| Compound | Space group | Method | Bulk modulus B [GPa] |
|---|---|---|---|
| C$_{5}$Nb$_{4}$Ta | Immm | r2SCAN | 318 |
| Be$_{2}$NiRhTa$_{2}$ | Cmcm | r2SCAN | 216 |
| As$_{2}$Ba$_{3}$Cr$_{2}$O$_{5}$Sc$_{2}$ | I4/mmm | r2SCAN | 85 |
| Zr5Si3O | P63/mcm | r2SCAN | 158 |
| CsCuLu$_{2}$Se$_{3}$Te | Cmcm | r²SCAN+rVV10 | 49 |
| La2MgZrO6 | P21/c | r2SCAN | 148 |
| ZrPd6Zn | P4/mmm | r2SCAN | 175 |
| AsBa$_{2}$ClO$_{4}$ | Pbcm | r2SCAN | 44 |
| Nb$_{3}$O$_{9}$Sm | Pna2$_{1}$ | r2SCAN | 179 |
| H$_{4}$Li$_{2}$O$_{6}$Te | C2/c | r²SCAN+D4 | 54 |
| CoTaV | Amm2 | r2SCAN | 209 |
| TlY7N7 | P4/mmm | r2SCAN | 106 |
| AlI$_{2}$Pd$_{5}$ | I4/mmm | r2SCAN | 26 |
| O$_{20}$Sn$_{3}$Ta$_{7}$ | C2/c | r2SCAN | 129 |
| Lu$_{3}$Ga$_{5}$O$_{12}$ garnet | - | r2SCAN | 182 |
| KN$_{5}$Zr$_{4}$ | R$\bar{3}$m | PBEsol | 172 |
| HfOs$_{4}$Sc$_{2}$Ta | R$\bar{3}$m | r2SCAN | 229 |
| Ca$_{3}$O$_{4}$Zn | I$\bar{4}$3m | r2SCAN | 127 |
| Br$_{5}$Cs$_{3}$Zn | I4/mcm | r2SCAN | 12 |
| Sc$_{3}$Si$_{2}$ | P6$_{3}$mc | r2SCAN | 90 |
| NaPd$_{5}$ | P6/mmm | r2SCAN | 117 |
| NaCdInI2Br2 | Pnma | r2SCAN | 16 |
| InSSc$_{2}$ | R$\bar{3}$m | r2SCAN | 81 |
| Cd$_{2}$HgO$_{4}$Zn | I$\bar{4}$ | r2SCAN | 114 |